| Crystal | System | Theory | Remark | Result |
|---|---|---|---|---|
| α-cristobalite SiO2(101) with 4.9 NH2 per nm² | etch step (*O)SiF3 + HF(g) + HF(g) → *OH + HF(g) + SiF4(g) (HF breaking the last Si-O back bond, with a second HF as the proton's relay; once the site has reacted with 2 HF), 1.63 nm² cell | HSE06-D3(BJ)//r2SCAN+rVV10 | r2SCAN+rVV10 missed its lab check on barriers; a higher saddle may lie on the way; a lower path may exist; the surface is metastable, as it has a lower form | barrier height relative to the separated reactants 0.53 eV; reverse barrier from the adsorbed products 1.34 eV |
| amorphous SrTiO3 | reaction Ti-O + H2 → Ti-H + H-O of one molecule with one Ti-O bond, lowest found in a search over such bonds | PBE0-D3(BJ) on r2SCAN+rVV10 geometries | barely checked against measurements; a learned potential made the glass; probably about 0.2 eV too low, to judge by coupled cluster on molecules; the search is unsure in glasses with a metal; reducing the cations instead may be far more favourable; the attacked bond doesn't fully break | TS energy (relative to the isolated molecule and bare glass) 0.62 eV |